DFT results

B4AsSb3 (I-42m) by r2SCAN => formation energy 0.22 eV/atom
AgCa2Pt3 (R-3m) by SCAN+rVV10 => formation energy -0.89 eV/atom
IrSiGe (Pmn21) by vdW-DF-cx (remark: doubtful: it includes the strain energy of another functional's geometry) => formation energy -0.34 eV/atom
Y3C2 (R-3m) by optB88-vdW => formation energy -0.45 eV/atom
H8Hf3Zr (I4/mmm) by RPA@r²SCAN => formation energy -0.46 eV/atom
Au3Bi2CsK2 (R-3m) by LAK => formation energy -0.52 eV/atom
Co2PSiY (I4mm) by mBEEF => formation energy -0.93 eV/atom
Cd3SSeTe (Cm) by PET-MAD-S 1.6 (machine-learned potential) => formation energy -0.69 eV/atom
Al2GaInSb4 (P-4m2) by LAK => formation energy -0.27 eV/atom
HfNbSi2Y2 (P-4m2) by HSE06 (remark: doubtful: it includes the strain energy of another functional's geometry) => formation energy -0.73 eV/atom
dimanganese antimonide (Mn2Sb) (P4/nmm) by r2SCAN (remark: not the ground state; doubtful) => formation energy -0.14 eV/atom; vs experiment: formation enthalpy = -7.8 kcal/mol (298 K)
SrZn5 (P6/mmm) by r²SCAN+SOC => formation energy -0.23 eV/atom
AsBe2CaP (I4mm) by TM => formation energy -0.62 eV/atom
β1-AlCu3 by r2SCAN => formation energy -0.18 eV/atom; vs experiment: AlCu3 (phase not stated): formation enthalpy = -16.8 kcal/mol (298 K)
As2CaCu2 (I4/mmm) by SCAN (remark: doubtful: it includes the strain energy of another functional's geometry) => formation energy -0.55 eV/atom
BaGaSc (P4/nmm) by r2SCAN => formation energy -0.47 eV/atom
Pb3Pt4SiTi4 (Pmm2) by r2SCAN => formation energy -0.73 eV/atom
N2SSnY4 (P-6m2) by r²SCAN+SOC => formation energy -1.72 eV/atom
KN2Ta (I-42d) by PBEsol => formation energy -1.02 eV/atom
AuB2Nb2 (Cmmm) by r²SCAN+SOC => formation energy -0.60 eV/atom
RuPtGa2 (P4/mmm) by HSE06 => formation energy -0.68 eV/atom
V3ZnCu (I4mm) by PET-OMat-S (machine-learned potential) => formation energy 0.01 eV/atom
GaRh4Sc2Zn (P4/mmm) by HSE06 (remark: doubtful: it includes the strain energy of another functional's geometry) => formation energy -1.13 eV/atom
MgNiP (P-6m2) by GAM => formation energy -0.17 eV/atom
CuSnBi (F-43m) by RPA@r²SCAN (remark: doubtful: it includes the strain energy of another functional's geometry) => formation energy 0.10 eV/atom
Cd3HgS3Se (Pm) by PBEsol => formation energy -0.52 eV/atom
AsGa2In4P3Sb2 (P1) by r²SCAN+D3(BJ) => formation energy -0.30 eV/atom
InScSeTe2 (R-3m) by rVV10 => formation energy -0.76 eV/atom
AlBi2Ga2Sb5 (R3m) by r2SCAN => formation energy 0.00 eV/atom
AlInO3 (P21/m) by MACE-MPA-0 (machine-learned potential) => formation energy -2.43 eV/atom
HfSe2Te2Ti (P-3m1) by r²SCAN+rVV10 => formation energy -1.09 eV/atom
Na2SSnTe3Zn (Cm) by HSE06 => formation energy -0.66 eV/atom